Calculated properties

formula  system  theory  remark  Ti 2p3/2 binding energy (referenced to the Fermi level, calibrated to one measured line) [eV]
clean C54 TiSi₂(001) surface  surface Ti atom (bonded to 8 Si, and to F of the adsorbate; 2.1 Å below the adsorbate-free surface's top heavy atom) beside intact adsorbed MoF6, coverage 0.64 per nm²  RPBE ΔSCF on r2SCAN+rVV10 geometries  its lab check passed, but had no case like this; the thin slab distorts; the surface is metastable, as it has a lower form; partly dissociated, with a bond stretched by over 18%; its calibration, in a metal, may not carry over; at best metastable, as a reacted form is lower; a bond of the surface opens  453.95
TiN(100) (clean surface)  surface Ti atom (bonded to 5 N, and to Cl of the adsorbate; 0.1 Å above the adsorbate-free surface's top heavy atom) beside reacted HCl (split into Cl (on Ti) and H (on Ti)), coverage 0.86 per nm²  RPBE ΔSCF on r2SCAN+rVV10 geometries  its lab check passed, but had no case like this; its calibration, in a metal, may not carry over; other products may be lower  455.25